DFT results

Compound	Symmetry	System	Functional	Remark	Result
a free-standing (010) film of 5 cation layers cut from non-polar orthorhombic (Pbcn) HfO2	-	indexed on a 4.9 × 5.7 × 5.2 Å cell, bare	HSE06 on r2SCAN+rVV10 geometries	not checked against measurements	surface energy (mean of both faces) 1.41 J/m2; energy relative to the bulk monoclinic (P21/c) phase 515.5 meV per cation; energy of the crystal that it was cut from relative to the bulk monoclinic (P21/c) phase 65.5 meV per cation; magnitude of the difference between its faces' vacuum levels 0.01 eV
2H-WS2 (space group P63/mmc) with V replacing 2% of the W atoms (3.7×10²⁰ cm⁻³)	-	bulk layered material, ordered neutral dopants, lattice constants fixed at pristine r2SCAN+rVV10 values, SOC neglected	r2SCAN on r2SCAN+rVV10 geometries	the same calculation in HSE06 missed its lab check	optical effective mass along c (undoped host with as many holes in rigid bands) 0.788 m_e; optical effective mass perpendicular to c (undoped host with as many holes in rigid bands) 0.679 m_e
Mo(NH)Br adsorbed on Mo/N-terminated β-Mo2N(001)	-	-	RPBE//rev-vdW-DF2	the same calculation in rev-vdW-DF2 missed its lab check	formation energy (against Mo(s), HBr(g), NH3(g) and H2(g)) -0.91 eV
hydroxylated monoclinic ZrO2(001), with 7.5 bridging OH per nm²	-	etch step *Zr + *OH + HCl(g) → *Zr-Cl + H2O(g) (HCl turning OH into H2O), in-plane cell area of 1.07 nm²	HSE06-D3(BJ)//r2SCAN+rVV10	-	theoretical gap of the thin slab with its surface states (before the step) 5.52 eV; highest occupied level of the slab (before the step, relative to vacuum) -7.86 eV; lowest unoccupied level of the slab (before the step, relative to vacuum) -2.35 eV; theoretical gap of the thin slab with its surface states (after the step, with any gaseous product gone) 4.80 eV; highest occupied level of the slab (after the step, with any gaseous product gone, relative to vacuum) -7.65 eV; lowest unoccupied level of the slab (after the step, with any gaseous product gone, relative to vacuum) -2.86 eV
hexagonal Zr5RuSb3	P63/mcm	at the r2SCAN equilibrium geometry	PBEsol	-	ballistic conductance per area (across the (0001) plane) 0.478 ×10¹⁵ S/m²; ballistic conductance per area (across the (10-10) plane) 0.313 ×10¹⁵ S/m²; ballistic conductance per area (across the (11-20) plane) 0.316 ×10¹⁵ S/m²; ballistic conductance per area (across the (10-11) plane) 0.433 ×10¹⁵ S/m²
polar orthorhombic (Pca21) HfO2 with Al on 12.5% of the cation sites and compensating vacancies on 3.12% of the O sites, with the dopants filling adjacent cation planes in turn, normal to the polar phase's c axis	-	stress-free, Hf28Al4O62 cell, uniform polarization reversal with the polar and spacer layers swapping roles	LDA	the same calculation in r2SCAN+rVV10 missed its lab check; real films switch at far lower fields	intrinsic coercive field from the path's steepest slope (forward) 9.1 MV/cm; intrinsic coercive field from the path's steepest slope (backward) 4.3 MV/cm
a-InGaZnO4 obtained at a quenching rate of 270 K ps⁻¹	-	O atom (neighbours Ga at 1.89 Å (which has 4 O), In at 2.06 Å (5 O), In at 2.07 Å (5 O); 2.47 Å from the defect) at interstitial H (charge -1; as H on metal; nearest metals Ga at 1.8 Å, Zn at 1.8 Å, Zn at 2.0 Å, Ga at 2.7 Å and In at 3.5 Å)	HSE06 on r2SCAN geometries	such values missed their lab check; a learned potential made the glass; usually not the lowest form at this charge	quadrupole coupling C_Q of ¹⁷O 6.47 MHz; field-gradient asymmetry η 0.25
clean Cu(111) single-crystal surface	-	ordered monolayer of the carboxylic acid C9H18O2 (R-COOH → RCOO* + ½ H2, R = octyl)	optB88-vdW on rev-vdW-DF2 geometries	not checked against measurements; a small difference, which magnifies errors	reaction energy per added molecule (on going from 3.64 to 4.55 per nm², negative if favourable) -1.8 eV; reaction energy per added molecule (on going from 4.55 to 5.21 per nm², negative if favourable) -1.4 eV
α-GaN	-	O atom occupying a N lattice site, charge +1, atom: N with 4 Ga at 1.92 to 1.96 Å, 3.2 Å from the defect	HSE06 ΔSCF on r2SCAN geometries	such values missed their lab check	core-level N 1s binding-energy shift (relative to the perfect crystal) 0.51 eV
hydrogenated amorphous silicon carbonitride (SiCN:H) with 39% H (modelled as Si36N22C28H54)	-	reaction Si-H + HF → Si-F + H2 of one molecule with one Si-H bond, at one 1.49 Å bond picked as typical, with the attacked Si bonded to 1 H and 3 C, and the leaving H to 1 Si, with the molecule beside it, before it reacts	r2SCAN+rVV10	the glass is a bond-switching model	Bader charge of the attacked Si 2.74 e; Bader charge of the leaving H -0.66 e; Bader charge of the molecule's F -0.79 e; Bader charge of the transferred H 0.70 e
clean Ru(0001) single-crystal surface	-	ordered monolayer of the thiol C7H8S (R-SH → RS* + ½ H2, R = benzyl), 4.54 × 10¹⁴ molecules/cm², 2 per cell	rev-vdW-DF2	this kind of calculation missed its lab check; such changes were mostly too negative	change in work function on coating -1.79 eV
W substituting for one Si atom at a depth of 1.4 Å in Si-terminated NiSi2(111)	-	-	rev-vdW-DF2	-	height of W above the clean surface's top atoms -1.43 Å; displacement of W from the lattice site 0.02 Å; distance from W to the nearest Ni 2.40 Å; distance from W to the nearest Si 2.62 Å; Bader charge of W 0.59 e; largest displacement of a host atom 0.16 Å